Relaxed structures from a DFT study of Be on Ga's site next to S on N's site in GaN (P63mc)

They can include metastable forms, forms that only their symmetry keeps from distorting, and reference structures, such as a clean host or a free molecule. Many lattices were held, and may come from another functional. Learned potentials proposed many of the starting structures, and made any amorphous part.

A supercell with the defect (1 Be, 35 Ga, 35 N and 1 S atoms), relaxed in r2SCAN:
72
Lattice="-7.9599 2.7574 5.1846 7.9599 -2.7574 5.1846 4.7759 8.2721 5.1846" pbc="T T T"
N -0.033 1.846 1.996
Ga 1.588 0.865 2.527
Ga -1.629 0.905 2.613
N 6.314 -1.837 4.545
N 1.582 0.915 4.508
N -3.134 3.676 4.543
N 0.026 3.689 4.547
N 3.194 3.69 4.547
N -1.638 0.916 4.555
N 4.781 0.905 4.553
Ga -0.033 1.841 5.128
Ga 3.188 1.847 5.128
Ga 4.72 -0.934 5.196
Ga -3.258 1.825 5.189
Ga 6.35 1.864 5.192
Ga -1.552 4.598 5.19
Ga 1.612 4.604 5.197
Ga 4.789 4.607 5.189
Ga 3.247 7.342 5.188
N 6.366 7.303 7.044
N -3.191 1.835 7.138
N 6.369 1.836 7.143
N -0.027 1.851 7.086
N 3.203 1.85 7.086
N -1.587 4.594 7.141
N 4.781 4.581 7.143
N 7.972 4.574 7.143
N 0.003 7.358 7.149
N 3.182 7.353 7.139
N 4.742 -0.926 7.155
N -4.753 4.606 7.179
N 1.597 4.593 7.151
Ga 1.589 0.913 7.511
Ga 4.788 6.436 7.745
Ga 7.94 6.426 7.744
Ga -1.603 0.918 7.77
Ga 4.776 0.917 7.771
Ga 7.968 0.936 7.791
Ga -3.164 3.66 7.793
Ga 0.004 3.676 7.773
Ga 3.194 3.676 7.774
Ga 6.375 3.678 7.786
Ga 9.565 3.678 7.79
Ga -1.587 6.436 7.779
Ga 1.596 6.439 7.784
Ga -4.765 6.457 7.792
Ga -0.039 9.193 7.836
N -0.015 3.705 9.731
N 3.212 3.708 9.733
N 6.382 3.681 9.742
N 9.583 3.681 9.743
N -1.593 6.43 9.728
N 1.595 6.43 9.737
N 4.762 6.445 9.702
N 7.946 6.419 9.701
S 1.592 0.776 9.758
N -3.087 9.2 9.787
N -0.102 9.191 9.788
Ga 6.359 7.331 10.313
Ga 1.597 4.599 10.376
Ga 4.804 4.636 10.376
Ga 7.982 4.597 10.378
Ga 3.183 7.35 10.382
Ga -0.002 7.351 10.372
Ga -0.196 1.938 10.45
Ga 3.378 1.942 10.45
Be -1.594 9.793 10.486
N 1.599 4.593 12.324
N 4.785 4.61 12.329
N 3.205 7.346 12.342
N 6.365 7.324 12.253
Ga 4.807 6.444 13.02

A supercell with the defect (1 Be, 35 Ga, 35 N and 1 S atoms), relaxed in HSE06:
72
Lattice="-7.9599 2.7574 5.1846 7.9599 -2.7574 5.1846 4.7759 8.2721 5.1846" pbc="T T T"
N -0.034 1.847 1.995
Ga 1.588 0.867 2.525
Ga -1.63 0.905 2.612
N 6.315 -1.835 4.547
N 1.583 0.915 4.51
N -3.134 3.678 4.544
N 0.025 3.69 4.547
N 3.194 3.69 4.548
N -1.636 0.917 4.555
N 4.781 0.906 4.553
Ga -0.032 1.841 5.127
Ga 3.189 1.848 5.127
Ga 4.72 -0.934 5.195
Ga -3.257 1.826 5.189
Ga 6.35 1.864 5.191
Ga -1.552 4.599 5.19
Ga 1.612 4.604 5.195
Ga 4.79 4.607 5.189
Ga 3.247 7.343 5.188
N 6.366 7.303 7.05
N -3.191 1.836 7.139
N 3.201 1.85 7.087
N 6.369 1.836 7.143
N -0.026 1.85 7.087
N -1.586 4.594 7.142
N 4.78 4.581 7.144
N 7.971 4.574 7.144
N 0.003 7.358 7.149
N 3.182 7.353 7.14
N 4.743 -0.925 7.156
N -4.752 4.607 7.178
N 1.597 4.592 7.151
Ga 1.589 0.913 7.507
Ga 4.788 6.435 7.743
Ga 7.941 6.426 7.743
Ga -1.603 0.918 7.769
Ga 4.776 0.917 7.77
Ga 7.967 0.937 7.791
Ga -3.164 3.66 7.792
Ga 0.005 3.675 7.772
Ga 3.194 3.676 7.773
Ga 6.375 3.678 7.786
Ga 9.565 3.678 7.789
Ga -1.587 6.436 7.779
Ga 1.596 6.438 7.783
Ga -4.765 6.457 7.792
Ga -0.04 9.193 7.835
N -0.015 3.703 9.732
N 3.211 3.707 9.734
N 6.382 3.681 9.743
N 9.582 3.681 9.743
N -1.593 6.429 9.729
N 1.594 6.43 9.738
N 4.762 6.444 9.703
N 7.946 6.419 9.702
S 1.592 0.77 9.76
N -3.091 9.198 9.786
N -0.098 9.189 9.787
Ga 6.359 7.33 10.312
Ga 1.596 4.598 10.375
Ga 4.804 4.636 10.375
Ga 7.982 4.598 10.377
Ga 3.183 7.349 10.38
Ga -0.003 7.351 10.372
Ga -0.198 1.939 10.451
Ga 3.379 1.943 10.451
Be -1.594 9.792 10.486
N 1.599 4.593 12.325
N 4.785 4.609 12.33
N 3.204 7.347 12.342
N 6.365 7.326 12.253
Ga 4.807 6.445 13.019

A supercell with the defect (1 Be, 35 Ga, 35 N and 1 S atoms), relaxed in PBEsol:
72
Lattice="-7.9599 2.7574 5.1846 7.9599 -2.7574 5.1846 4.7759 8.2721 5.1846" pbc="T T T"
N -0.033 1.846 1.995
Ga 1.588 0.866 2.525
Ga -1.629 0.905 2.612
N 6.314 -1.837 4.545
N 1.582 0.916 4.507
N -3.133 3.676 4.543
N 0.026 3.69 4.547
N 3.194 3.69 4.547
N -1.637 0.916 4.554
N 4.782 0.906 4.552
Ga -0.032 1.841 5.128
Ga 3.188 1.847 5.128
Ga 4.72 -0.934 5.196
Ga -3.257 1.824 5.189
Ga 6.35 1.863 5.191
Ga -1.552 4.599 5.191
Ga 1.612 4.604 5.196
Ga 4.789 4.607 5.189
Ga 3.246 7.341 5.188
N 6.366 7.303 7.045
N -3.191 1.835 7.138
N 6.369 1.837 7.142
N -0.027 1.85 7.087
N 3.203 1.85 7.087
N -1.586 4.594 7.141
N 4.781 4.582 7.143
N 7.971 4.575 7.142
N 0.003 7.359 7.149
N 3.182 7.352 7.138
N 4.743 -0.926 7.155
N -4.752 4.607 7.179
N 1.597 4.593 7.151
Ga 1.589 0.913 7.513
Ga 4.789 6.436 7.746
Ga 7.941 6.427 7.745
Ga -1.602 0.918 7.769
Ga 4.776 0.917 7.771
Ga 7.967 0.937 7.791
Ga -3.164 3.66 7.792
Ga 0.005 3.675 7.772
Ga 3.194 3.677 7.773
Ga 6.375 3.678 7.786
Ga 9.565 3.678 7.789
Ga -1.586 6.436 7.78
Ga 1.596 6.439 7.784
Ga -4.765 6.457 7.793
Ga -0.038 9.194 7.836
N -0.015 3.704 9.73
N 3.211 3.708 9.732
N 6.382 3.681 9.742
N 9.582 3.681 9.742
N -1.593 6.431 9.728
N 1.595 6.429 9.737
N 4.762 6.445 9.702
N 7.946 6.419 9.702
S 1.592 0.764 9.763
N -3.088 9.201 9.786
N -0.1 9.192 9.786
Ga 6.359 7.331 10.313
Ga -0.197 1.938 10.45
Ga 3.377 1.942 10.45
Ga 1.596 4.598 10.376
Ga 4.804 4.635 10.376
Ga 7.982 4.597 10.378
Ga 3.182 7.349 10.382
Ga -0.002 7.352 10.372
Be -1.594 9.793 10.486
N 1.599 4.593 12.324
N 4.785 4.61 12.329
N 3.204 7.346 12.342
N 6.365 7.325 12.253
Ga 4.807 6.445 13.02

A supercell with the defect (1 Be, 35 Ga, 35 N and 1 S atoms), relaxed in RPBE:
72
Lattice="-7.9599 2.7574 5.1846 7.9599 -2.7574 5.1846 4.7759 8.2721 5.1846" pbc="T T T"
N -0.032 1.844 1.997
Ga 1.588 0.862 2.521
Ga -1.63 0.904 2.613
N 6.314 -1.838 4.544
N 1.581 0.915 4.504
N -3.134 3.674 4.542
N 0.027 3.689 4.548
N 3.196 3.693 4.548
N -1.642 0.917 4.556
N 4.782 0.904 4.554
Ga -0.033 1.839 5.127
Ga 3.187 1.847 5.127
Ga 4.719 -0.936 5.197
Ga -3.263 1.825 5.188
Ga 6.351 1.862 5.192
Ga -1.552 4.598 5.191
Ga 1.613 4.605 5.198
Ga 4.792 4.61 5.19
Ga 3.252 7.342 5.187
N 6.367 7.303 7.03
N -3.191 1.835 7.137
N 6.369 1.835 7.143
N -0.028 1.85 7.088
N 3.202 1.851 7.088
N -1.587 4.594 7.142
N 4.781 4.581 7.144
N 7.973 4.573 7.143
N 0.004 7.361 7.15
N 3.183 7.352 7.138
N 4.741 -0.928 7.156
N -4.754 4.606 7.18
N 1.597 4.594 7.152
Ga 1.589 0.913 7.515
Ga 4.791 6.437 7.742
Ga 7.939 6.427 7.741
Ga -1.603 0.917 7.769
Ga 4.775 0.916 7.77
Ga 7.968 0.936 7.791
Ga -3.164 3.659 7.793
Ga 0.005 3.675 7.772
Ga 3.194 3.677 7.773
Ga 6.376 3.677 7.787
Ga 9.566 3.678 7.79
Ga -1.586 6.436 7.779
Ga 1.596 6.44 7.784
Ga -4.764 6.457 7.792
Ga -0.041 9.195 7.84
N -0.012 3.702 9.729
N 3.209 3.708 9.732
N 6.382 3.681 9.743
N 9.586 3.682 9.743
N -1.592 6.43 9.728
N 1.594 6.432 9.737
N 4.761 6.446 9.699
N 7.944 6.418 9.698
S 1.592 0.755 9.765
N -3.076 9.207 9.791
N -0.114 9.198 9.792
Ga 6.358 7.332 10.312
Ga -0.194 1.936 10.449
Ga 3.374 1.941 10.449
Ga 1.596 4.599 10.376
Ga 4.804 4.636 10.376
Ga 7.984 4.598 10.378
Ga 3.183 7.35 10.383
Ga -0.003 7.354 10.372
Be -1.594 9.797 10.485
N 1.599 4.593 12.324
N 4.785 4.611 12.33
N 3.207 7.345 12.343
N 6.365 7.324 12.252
Ga 4.809 6.446 13.025
